Calculated properties

the reaction CH2CHCHCH* → CH2CHCHC* + H* on Ru(10-11)
functional: rev-vdW-DF2
C–H distance in the transition state, breaking bond: 1.59 Å
imaginary frequency of the transition state (magnitude, rigid slab): 798 1/cm
total net Bader charge of the adsorbed species in the TS geometry: -0.73 e
ZPVE correction to the forward barrier height: -0.12 eV